Compound; Space group; System; Method; Result
Zn2TiO4; Imma, orthorhombic; neutral zinc monovacancy (V_Zn) (4-fold site), 28-atom cell, from the pure elements; PET-OMat-S+D3(BJ) (machine-learned potential); E_form 5.3 eV
CoNi2; C2/c; (110) surface, 10.6 Å film; r2SCAN+rVV10; work function Φ 4.6 eV